Crystal, Symmetry, Case, Theory, Remark, Result
"mixed OH/H2O-terminated GaN(0001), 3:1 OH:H2O over the top Ga atoms", -, "recoil ejection of Ga(OH) from the surface, kick along the outward normal to the group Ga(OH) as a whole, which has 3 Ga-N bonds to the surface and whose Ga lies 2.34 Å below the highest atom, 1.05 nm² cell at 0 K, one trajectory after a recoil of 11.01 eV", r2SCAN molecular dynamics, -, upward displacement of the Ga(OH) after 11.8 fs 0.57 Å; upward displacement of the Ga(OH) after 22.3 fs 1.02 Å; upward displacement of the Ga(OH) after 37.3 fs 1.54 Å; upward displacement of the Ga(OH) after 56.8 fs 2.02 Å; upward displacement of the Ga(OH) after 82.3 fs 2.52 Å; upward displacement of the Ga(OH) after 112.3 fs 3.01 Å
(101)-oriented alpha-cristobalite SiO2 with 4.9 Q3 Si-OH surface sites per nm², -, "band of the C-O stretch of CO bonded to Ru (the lower in wavenumber of 2 such; one mode per cell) at the reacting site before the step O-Ru(C5H5)(CO)2* + H2O → O-Ru(OH)(CO)2* + CpH (earlier: RuCpEt(CO)2 binds at O-H and loses Et as C2H6), 1.6 nm² cell", rev-vdW-DF2, such values missed their lab check in r2SCAN+rVV10, harmonic frequency 1978 cm-1
surface reaction Ir(CH2CHCH2)3_ads → Ir(CH2CHCH2)2(CH2CCH2)_ads + H_ads on Ir(111) with 3.1 × 10¹⁴ cm⁻² of preadsorbed CH2CHCH2, -, 1.61 nm² cell, r2SCAN+rVV10//rev-vdW-DF2, the same calculation in rev-vdW-DF2 missed its lab check on clean surfaces' barriers, activation energy from the adsorbed reactant 0.66 eV
cubic AlAs (aluminum arsenide), F-43m, "substitutional S on the As site at the Al-core 90° Shockley partial, Burgers vector 1/6⟨112⟩, line along ⟨110⟩, glide plane (111), core structure: glide set, with the double-period reconstruction, one defect per 16.1 Å of line", r²SCAN, "this method missed its lab check in Si; includes the potential of a charged line, which depends on the cell", "segregation energy to the dislocation for charge state +1, sign chosen so that positive means attraction 0.68 eV"
boron substituting for carbon with added hydrogen close to the interface of SiO2 with the (0001) and (000-1) faces of 4H-SiC, -, "1.3 Å into the 4H-SiC from interface 1, the Si face, (0001), of 4H-SiC against SiO2", r²SCAN, one site in one model; its depth differs with its charge; not checked against measurements, "passivation reaction energy referenced to H2 molecules, with the Fermi level at midgap of 4H-SiC (negative = exothermic) 0.13 eV"
Ga_Al defect near the interface between amorphous Al2O3 and the amorphous In3GaZn2O8 beneath it, -, "5.1 Å into the amorphous Al2O3 from interface 1, at a site bonded to 5 O", HISS, one site in one model; shallow levels aren't counted, stable defect charge from VBM to CBM of amorphous In3GaZn2O8 0.00 e
amorphous In-Ga-O with In:Ga = 2:1, -, "Ga atom (neighbours O at 1.86, 1.91, 1.91 and 2.00 Å; H at 1.77 Å; nearest metal In at 3.01 Å; 1.77 Å from the defect) at an O vacancy holding two H (charge 0; as two H on metals; the missing O was bonded to 1 In and 2 Ga; nearest metals Ga at 2.0 Å, Ga at 2.1 Å, In at 2.4 Å, In at 2.9 Å and Ga at 3.6 Å)", HSE06 ΔSCF on r2SCAN geometries, not checked against measurements; a learned potential made the glass, Ga 2p core-level binding energy shift relative to the Ga average in the defect-free film 0.01 eV
wurtzite ZnS with Mg on 25% of the cation sites, -, "stress-free, one quasi-random Zn36Mg12S48 cell, single domain", PBEsol, not checked against measurements, elastic stiffness coefficient c11 (Voigt notation) 112 GPa; elastic stiffness coefficient c12 (Voigt notation) 57 GPa; elastic stiffness coefficient c13 (Voigt notation) 47 GPa; elastic stiffness coefficient c33 (Voigt notation) 127 GPa; elastic stiffness coefficient c44 (Voigt notation) 24 GPa
"Sn-substituted C54-TiSi2(131) (one Ti site, 0.6 Å below the Si/Ti-terminated surface)", -, "axes a < b < c, Sn relaxes off the site", BEEF-vdW on rescaled rev-vdW-DF2 geometries, the same calculation in rev-vdW-DF2 missed its lab check on pure metals, "ΔE_sub for host + α-Sn(s) → Sn-substituted host + Ti(s) 2.38 eV; impurity segregation energy, E(this site) − E(same site type 4.6 Å deep) -1.88 eV"
Cu(dmap)2 adsorbed on Al-terminated θ-CuAl2(001) precovered with 16.4 H per nm², -, "1.83 nm² cell, dmap: 1-dimethylamino-2-propoxide", optB88-vdW//rev-vdW-DF2, "the same calculation in rev-vdW-DF2 missed its lab check on clean surfaces; the surface itself rearranges; a bond is so stretched that an adsorbate may be little more than its pieces; the layer rearranges into a higher form than its reference, and a lower one may exist; an adsorbed state may be short-lived; it may split as it lands; may include a further rebuilding of the surface", E_ads (negative if bound) -3.70 eV; ΔE_ads relative to the clean surface (positive = weaker adsorption) 1.32 eV
reaction Ru(CH2CHCHCH2)(PhEt)* → Ru(CH2CHCCH2)(PhEt)* + H* on Ru(10-15) precovered with 5.9 O per nm², -, "1.69 nm² cell, PhEt: ethylbenzene", rev-vdW-DF2, "this method missed its lab check on clean surfaces' barriers; the layer rearranges into a higher form than its reference, and a lower one may exist; the search may have missed a lower arrangement of the layer", activation energy from the adsorbed reactant 0.79 eV; transition-state energy relative to the gas-phase reactant -2.16 eV
amorphous InGaZnO_x (In/Ga/Zn molar ratio 1/4/1), -, "Ga atom (bonded to 5 O; 3.23 Å from the defect) at an O vacancy holding one H (charge +1; as H on metal; the missing O was bonded to 1 In, 1 Ga and 1 Zn; nearest metals Ga at 2.1 Å, Zn at 2.1 Å, In at 2.7 Å, Ga at 2.7 Å and Zn at 3.1 Å)", HSE06 on r2SCAN geometries, such values missed their lab check; a learned potential made the glass, ⁷¹Ga QCC (C_Q) 20.9 MHz
bare (0001) β-Si3N4, -, "C atom (bonded to 3 H and C; 4.3 Å above the adsorbate-free surface's top heavy atom; one of 2 alike) of intact adsorbed SiH3(NiPr2), coverage 0.67 per nm²", r2SCAN on r2SCAN+rVV10 geometries, "the surface is metastable, as it has a lower form; at best metastable, as a reacted form is lower", "ground-state QTAIM charge of C -0.02 e; QTAIM charge of C in the presence of the core hole, including the hole's charge -1.10 e; extra electrons in the adsorbate's Bader volumes with the core hole relative to the ground state (overestimate of charge transfer) 0.15"
α-Al2O3, R-3c, "Zn on Al's site next to interstitial H, net spin 1 μB at charge +1 and 0 μB at charge 0", r²SCAN, from an extrapolated curve; such values missed their lab check, "E_rel (q = +1, from the q = 0 geometry) 0.66 eV; Huang–Rhys factor on the q = +1 potential energy surface, starting from the q = 0 structure 11"
amorphous InGaZnO_x (In/Ga/Zn molar ratio 1/3/2), -, "Ga atom (neighbours O at 1.84, 1.84 and 1.90 Å; nearest metal Ga at 2.73 Å; 2.52 Å from the defect) with the most spin in its sphere at an O vacancy (charge +1; the missing O was bonded to 3 Ga; nearest metals Ga at 2.1 Å, Ga at 2.5 Å, Ga at 2.6 Å, Zn at 2.7 Å and Ga at 3.5 Å)", LAK on r2SCAN geometries, a learned potential made the glass; this form is never the stable one in HSE06, s contribution to the local spin moment in the PAW sphere 0.103 electrons; p spin population ρp inside the atom's PAW sphere 0.102 electrons; net spin of d character in the atom's projector augmented-wave sphere 0.009 electrons
hydrolytic cleavage of the silicon–oxygen bond of the SiO2 model compound Si(OH)F2-OSiH3 by H3O⁺ in aqueous acid, -, "6 further explicit waters, etchant at 1 mol/L, associative path", PBE0-D3(BJ)/SMD//B3LYP-D4, "this method missed its lab check; the change with temperature is unreliable; probably too high, as the hydronium must stay beside the bond", common logarithm of the transition-state theory (TST) rate per bond per second in 1 molar etchant at 80 °C 2.5; common logarithm of the transition-state theory (TST) rate per bond per second in 1 molar etchant at 160 °C 2.3